Computed values

compound & symmetry & case & functional & volume [Å³/atom] \\
\hline
SnSi$_{2}$Ge$_{3}$ & #8 & Cm order with 50% unlike pairs & DFT (LDA) & 23 \\
ordered Ga$_{0.75}$Al$_{0.25}$As & #6 & - & DFT (PBEsol) & 23 \\
Ca$_{4}$GeN$_{4}$ & #14 & -3% biaxial strain in the (010) plane & PET-OMat-S (machine-learned potential) & 15 \\
CdZnSSe & #156 & +1% biaxial strain in the (0001) plane & CHGNet 0.3.0 (machine-learned potential) & 25 \\